Calculated properties

1. Tl2PbAuBr6 in No. 2: r2SCAN+rVV10 shifted to the HSE06 gap calculated energy difference ΔE (absorption onset minus band gap) 0.18 eV, direct absorption edge (α = 10 μm⁻¹) 0.97 eV, direct-transition absorption coefficient α(589 nm) 2.6 per μm, photovoltaic efficiency limit of a 0.5 μm film from direct optical transitions 22.9 %
2. BaYPt2Zn2 in No. 164: DFT (r2SCAN) 5p orbital population per Ba atom (occupied states) 6.0, occupied Ba 5p band center relative to the Fermi level -13.85 eV, 4d orbital population per Y atom (occupied states) 2.3, occupied Y 4d band center relative to the Fermi level -2.97 eV, 5d orbital population per Pt atom (occupied states) 9.3, occupied Pt 5d band center relative to the Fermi level -3.14 eV
3. PdCu2Al4 in I4/mmm: DFT (r2SCAN) color coordinate L* 83, a* -2, CIELAB b* -1, C* 3
4. Cs2NbCl6 in No. 139: r2SCAN+rVV10 calculated minimum direct band gap 0.50 eV